First-principles data

Compound; Space group; Case; Theory; Result
potarite (PdHg); #123; -; PBE; "density of states within about 0.2 eV of the Fermi level 0.291 states/eV per atom; mean Fermi velocity 9.429 10⁵ m/s; shear modulus (Hill average) 30.05 GPa; Young's modulus (Hill average) 82.94 GPa; elastic constant C11 148.7 GPa; elastic constant C12 88.16 GPa"
Ni₂ZnNb₂O₈; #15; -; PBE+U; largest spin moment on one atom 1.770 μB
NbH; I4/mmm; -1.5% biaxial strain in the (001) plane; r²SCAN; strain normal to the (001) plane 1.683 %
V3Mn3B; Fd-3m; -; PBE; largest spin moment on one atom 1.150 μB
GeZnO₂; #156; -; r²SCAN; calculated smallest direct gap 0.339 eV
MnNbCl₆; #162; lattice fixed to that of MnNbBr₆; rev-vdW-DF2; largest spin moment on one atom 4.213 μB
LaB₆; #221; (001) in-plane biaxial strain of +3%; PBEsol; "density of states within about 0.2 eV of the Fermi level 0.138 states/eV per atom; energy relative to the unstrained cell 26.68 meV/atom; mean in-plane stress, positive in tension 13.41 GPa"
HfTi5N6; C2/m; -0.8% uniaxial strain along [100]; GFN1-xTB (tight binding); "energy relative to the unstrained cell 0.444 meV/atom; uniaxial stress, positive in tension -2.345 GPa"